r²SCAN+rVV10 predicts that PrCd(110)/Bi2Sn2O7(110) (remark: this method failed a lab check: work of separation) has an ideal work of separation of 3.11 J/m2.
r²SCAN+rVV10 predicts that Rh2P(111)/HfTe5(010) has an ideal work of separation of 0.90 J/m2, a d_min (film–substrate) of 2.54 Å and a Φ(Rh2P) − Φ(HfTe5) of 0.22 eV.